Simulation summary

diamond cubic Si (Fd-3m), N on Si's site next to Sn on Si's site, charge 0, spin 1/2, about C3v symmetry, nucleus: Si with 4 Si at 2.35 to 2.36 Å, 6.0 Å from the atom with the most spin, mean of 3 alike by HSE06 hybrid DFT (remark: the isotropic part lacks core polarization) → isotropic HFCC of ²⁹Si -19.5 MHz, silicon-29 dipolar hyperfine coupling constant (A∥ − A_iso)/2 -1.58 MHz
β-N4Si3, substitutional Fe impurity at the Si site, charge -1, spin 5/2, about Cs symmetry, nucleus: Si with 4 N at 1.69 to 1.75 Å, 3.11 Å from the atom with the most spin, mean of 2 alike by DD-PBE0 on HSE06 geometries (remark: the isotropic part lacks core polarization) → isotropic HFCC of ²⁹Si -2.13 MHz, silicon-29 dipolar hyperfine coupling constant (A∥ − A_iso)/2 -0.52 MHz
α-quartz O2Si (P3221), Cu in an interstitial position, charge +2, spin 1/2, about C1 symmetry, nucleus: Si with 4 O at 1.57 to 1.69 Å, 2.76 Å from the atom with the most spin, the higher in isotropic coupling's size of 2 such by PBEsol on HSE06 geometries (remark: the isotropic part lacks core polarization) → isotropic HFCC of ²⁹Si 5.31 MHz, silicon-29 dipolar hyperfine coupling constant (A∥ − A_iso)/2 -0.40 MHz
3C-CSi, silicon–carbon divacancy, 3C polytype, charge +1, spin 3/2, about C3v symmetry, nucleus: Si with 3 C at 1.86 to 1.87 Å, 3.78 Å from the atom with the most spin, mean of 3 alike by r2SCAN on HSE06 geometries (remark: a state with opposed spins is lower; not HSE06's ground state; the isotropic part lacks core polarization) → isotropic HFCC of ²⁹Si -2.31 MHz, silicon-29 dipolar hyperfine coupling constant (A∥ − A_iso)/2 -0.40 MHz
sinoite (N2OSi2), O vacancy next to a substitutional C impurity at the N site, charge 0, spin 1/2, about C1 symmetry, nucleus: Si with 1 O at 1.63 Å, 2 N at 1.72 to 1.73 Å and 1 C at 1.81 Å, 1.81 Å from the atom with the most spin by r2SCAN on HSE06 geometries (remark: the isotropic part lacks core polarization) → isotropic HFCC of ²⁹Si 35.7 MHz, silicon-29 dipolar hyperfine coupling constant (A∥ − A_iso)/2 -1.20 MHz
zinc-blende Si0.5Ge0.5 (F-43m), C in an interstitial position, an ordered alloy, charge +1, spin 1/2, about C2v symmetry, nucleus: Si with 4 Ge at 2.38 to 2.40 Å, 5.39 Å from the atom with the most spin, mean of 4 alike by PBEsol on HSE06 geometries (remark: sensitive to the k-mesh; rough, as it's sensitive to the k-mesh; the isotropic part lacks core polarization) → isotropic HFCC of ²⁹Si -4.49 MHz, silicon-29 dipolar hyperfine coupling constant (A∥ − A_iso)/2 -1.19 MHz